When orthorhombic BaLaPdS3 [Cmcm] is calculated with r2SCAN+rVV10, the Ba 5d partial density of states at the Fermi level per eV per Ba atom is 0.11, the La 5d partial density of states at the Fermi level per eV per La atom is 0.22, the La 4f partial density of states at the Fermi level per eV per La atom is 0.10, the Pd 4d partial density of states at the Fermi level per eV per Pd atom is 1.72 and the S 3p partial density of states at the Fermi level per eV per S atom is 0.67. When ErNb6Sn5 [R-3m] is calculated with DFT (r2SCAN), the Er 5d partial density of states at the Fermi level per eV per Er atom is 0.18, the Nb 4d partial density of states at the Fermi level per eV per Nb atom is 0.60, the Sn 5s partial density of states at the Fermi level per eV per Sn atom is 0.013 and the Sn 5p partial density of states at the Fermi level per eV per Sn atom is 0.13. We ran DFT (r2SCAN) on tetragonal CoCuIn2Ir2Ti2 [P-4m2] and found that its Ti 3d partial density of states at the Fermi level per eV per Ti atom is 0.98, its Co 3d partial density of states at the Fermi level per eV per Co atom is 0.43, its Ir 5d partial density of states at the Fermi level per eV per Ir atom is 0.39, its Cu 3d partial density of states at the Fermi level per eV per Cu atom is 0.23, its In 5s partial density of states at the Fermi level per eV per In atom is 0.030 and its In 5p partial density of states at the Fermi level per eV per In atom is 0.32. We ran DFT (r2SCAN) on tetragonal GeLa2Ni2Si [P4mm] and found that its La 5d partial density of states at the Fermi level per eV per La atom is 0.61, its La 4f partial density of states at the Fermi level per eV per La atom is 0.056, its Ni 3d partial density of states at the Fermi level per eV per Ni atom is 0.84, its Ge 4s partial density of states at the Fermi level per eV per Ge atom is 0.009, its Ge 4p partial density of states at the Fermi level per eV per Ge atom is 0.52 and its Si 3p partial density of states at the Fermi level per eV per Si atom is 0.52. When La2Au4GaSn3 [P-4m2] is calculated with DFT (r2SCAN), the Sn 5p partial density of states at the Fermi level per eV per Sn atom is 0.32. When Y2CuAl3 [Cm] is calculated with DFT (r2SCAN), the Y 4d partial density of states at the Fermi level per eV per Y atom is 0.86, the Cu 3d partial density of states at the Fermi level per eV per Cu atom is 0.096 and the Al 3p partial density of states at the Fermi level per eV per Al atom is 0.27. We ran DFT (r2SCAN) on rhombohedral Ba2O12Os3Rb [R-3m] and found that its Ba 5d partial density of states at the Fermi level per eV per Ba atom is 0.033, its Os 5d partial density of states at the Fermi level per eV per Os atom is 0.34 and its O 2p partial density of states at the Fermi level per eV per O atom is 0.057. When Ba2Au2In [Cmmm] is calculated with DFT (r2SCAN), the Ba 5d partial density of states at the Fermi level per eV per Ba atom is 0.63, the Au 5d partial density of states at the Fermi level per eV per Au atom is 0.054, the In 5s partial density of states at the Fermi level per eV per In atom is 0.037 and the In 5p partial density of states at the Fermi level per eV per In atom is 1.10.